Calculations on V3AsTe3 (space group P63/m, hexagonal) with DFT-r2SCAN yield a K/μ of 1.13, a longitudinal sound velocity vL of 3.97 km/s, a sound velocity vT (shear mode) of 2.53 km/s, a Debye-averaged speed of sound of 2.78 km/s, a ΘD of 285 K and a minimal lattice thermal conductivity (k_min) of 0.60 W m⁻¹ K⁻¹.
Calculations on LuAu2 (space group I4/mmm, tetragonal) with DFT-r2SCAN yield a mean Bader charge on lutetium atoms of 1.77 e and a mean Bader charge on gold atoms of -0.89 e.
With DFT-HSE06, we obtain for CeO (space group Fm-3m) a computed energy gap of 0.0 eV.
Calculations on cubic Laves phase PuRu2 with DFT-r2SCAN yield a formation energy per atom of -0.2 eV per atom.